DFT results

PBEsol run on diffusion of the interstitial H along the Σ5 (310)[001] symmetric tilt grain boundary in CsCl-type NiAl (remark: not checked against measurements) finished: segregation energy from the same defect in bulk NiAl (negative if bound) = -0.75 eV